First-principles data

Formula & System & Method & Remark & Minimum In–C bond length [angstrom] & Longest In–C bond [angstrom] & Shortest In–O bond length to the surface [angstrom] & Largest In(adsorbate)–O(surface) bond distance [angstrom] & z coordinate relative to the highest non-hydrogen atom of the slab without adsorbate [angstrom] \\
\hline
OH-terminated bixbyite Y₂O₃(111) with a bridging OH density of 3.1 nm⁻² & In atom (in C2H6In; bonded to 2 C, and to 2 O of the surface) of the adsorbed product of the step O-H* + InMe3 → O-InMe2* + CH4, coverage 0.52 × 10¹⁴ cm⁻² & r²SCAN+rVV10 & the product may have lower forms & 2.17 & 2.18 & 2.21 & 2.23 & 1.3 \\